First-principles data

crystal & symmetry & system & theory & remark & result \\
\hline
reaction Ti(N(CH3)2)(NH3)(Cp)* → Ti(HN(CH3)2)(NH2)(Cp)* on N/Ti-terminated TiN(100) & - & - & optB88-vdW//rev-vdW-DF2 & this method puts whole depositions too far uphill & energy of reaction with all species adsorbed separately -0.01 eV \\
intermediate in the gas-phase formation of RhH(CH₂CHCH₂)₂ and BH₂CH₂CHCH₂ from Rh(CH₂CHCH₂)₃ and BH₃ via ligand exchange & - & singlet, with both the old and the new bonds & r²SCAN-D4//ωB97X-D3(BJ) & not checked against measurements & relative enthalpy ΔH at 298 K (isolated reactants taken as zero) -116.8 kJ mol⁻¹ \\
Si–O bond scission in aqueous Si(OH)F₂-OSiH₃, a molecular model of SiO₂, by H2O with the aid of H₃PO₄ & - & 3 further explicit waters, etchant at 1 mol/L, associative path & ωB97M-V/SMD//B3LYP-D4 & this method missed its lab check & ΔE_elec of the reactant complex vs. separated reactants -44.2 kJ mol⁻¹; electronic energy ΔE of the first TS (formation of the silicon-oxygen bond) with the isolated reactants as zero -25.2 kJ mol⁻¹; electronic energy change from the separated reactants to the first intermediate (adduct) -33.9 kJ mol⁻¹; Eel(TS2, H transfer) − Eel(separated reactants) -24.8 kJ mol⁻¹; electronic energy ΔE of intermediate 2 (adduct) referenced to the free reactants -28.8 kJ mol⁻¹; electronic energy of TS3 (H transfer) relative to the separated reactants -17.0 kJ mol⁻¹ \\
Si substituting for Al at the coincidence interface of Al3Sc(111) with two sheets of graphene & - & substituting on the most compressed Al site, one solute atom per 0.87 nm², matched at 3:16 surface cells, rotated by 30°, graphene strained by 1.8% and 1.8% & r²SCAN+rVV10 & not checked against measurements; an idealized interface, with no sites tried inside the graphene & solute binding energy relative to a substitutional site in bulk Al₃Sc, negative if bound -0.35 eV \\
H-covered Ge(001)-2×1 & - & reaction BCl3(g) + H* → BCl2* + HCl(g) (exchange with a surface group; the two bonds swap partners) at a surface Ge atom, 2.56 nm² cell & RPBE//r²SCAN+rVV10 & not checked against measurements & activation energy from the adsorbed state 1.28 eV; ETS − E(separated reactants) 1.76 eV; Ea,rev (from adsorbed products) 0.86 eV; maximum uphill energy along the full pathway through desorption, from any state to any later one 1.76 eV \\
silicon (Si) & - & Ti in an interstitial position (Tiᵢ), net spin 2 μB at charge +2 and 3 μB at charge +1 & HSE06 hybrid DFT & this level is far from its measurements; such values missed their lab check & lattice relaxation energy in charge state +2, starting from the relaxed structure of charge state +1 0.06 eV; dimensionless Huang–Rhys coupling constant S for the defect relaxing in charge state +2 from its charge +1 geometry 2.2; energy of the effective phonon mode at charge +2, 1D configuration coordinate for the +2/+1 transition 27 meV; lattice relaxation energy in charge state +1, starting from the relaxed structure of charge state +2 0.06 eV; dimensionless Huang–Rhys coupling constant S for the defect relaxing in charge state +1 from its charge +2 geometry 2.2; energy of the effective phonon mode at charge +1, 1D configuration coordinate for the +2/+1 transition 28 meV \\
NH₂/NH-terminated a-Si₃N₄ (4.3 and 4.3 nm⁻², respectively) versus OH-terminated a-SiO₂ (4.1 nm⁻²) & - & initial uptake of MoCl5 after the inhibitor (dimethylamino)trimethylsilane (100 Pa; a full layer wherever it stays), precursor at 10 Pa & transition-state theory on rev-vdW-DF2//r²SCAN+rVV10 (no better than guessing on published processes) & this method missed its lab check on sticking probabilities; first steps on ideal surfaces, not a film's selectivity; one patch of a glass that a learned potential made; the slab has a lower form; this approach missed its lab check on selectivity & log10[uptake rate on Si₃N₄ / uptake rate on SiO₂] at 250 °C 17.3 \\
β-silicon nitride & - & native N interstitial (Nᵢ), in its lowest form at each charge & DD-r²SCAN & the supercell may bias an open shell's anisotropy; not checked against measurements & P_min (q = 0), lowest principal value of the elastic dipole tensor Pij (P > 0 for expansion) 8.7 eV; P2 (q = 0), elastic dipole tensor eigenvalue with P1 ≤ P2 ≤ P3 (positive for expansion) 15.8 eV; P1 in the 0 charge state (elastic dipole principal values ordered P1 ≥ P2 ≥ P3, positive for dilatation of the crystal) 31.3 eV \\
zirconium (Zr) & P6₃/mmc, #194 & 1/3[1̄21̄0](101̄0) slip, under 2% compressive biaxial strain in the plane & PBEsol on r²SCAN geometries & not checked against measurements & unstable stacking-fault energy, relaxed only along the normal 85.5 mJ/m² \\
nickel monoaluminide (NiAl) & Pm3̄m, #221 & free-standing (110) slab, 1.21 nm thick,, 6 atomic layers, 300 K, current along [001] & r2SCAN meta-GGA & not checked against measurements & ballistic conductance per unit width 15.6 G₀/nm; ballistic conductance normalised to cross-sectional area 0.997 ×10¹⁵ S/m²; ballistic G/A as a fraction of the bulk value 1.01; CRTA conductivity divided by the bulk value at identical τ 0.863 \\
oxidation of the Si-Ge bond in the SiGe cluster model Si(OH)₃-GeH₃ by aqueous peracetic acid & - & 3 further explicit waters, etchant at 1 mol/L, an alternative to the lowest path found, one-step oxidation & LC-ωPBE-D3(BJ)/SMD//B3LYP-D4 & this method missed its lab check; ωB97M-V's barriers for Ge and SiGe are far above those from measured etch rates & overall free-energy barrier ΔG‡ (25 °C, largest climb from the reactants or any earlier minimum) 110.3 kJ mol⁻¹ \\
MgO(100) (clean surface) & - & O atom (bonded to C, and to Mg of the surface; one of 2 alike) of intact adsorbed CO2, coverage 0.71 per nm² & r²SCAN ΔSCF on r²SCAN+rVV10 geometries & - & O 1s XPS peak position on a binding-energy scale zeroed at the adsorbate-free surface's vacuum level and calibrated with one measured line 536.12 eV; O 1s relative binding energy (substrate line set to zero) 2.25 eV; O 1s initial-state shift vs. the substrate line 1.47 eV; final-state contribution to the O 1s core-level shift relative to the substrate peak 0.78 eV \\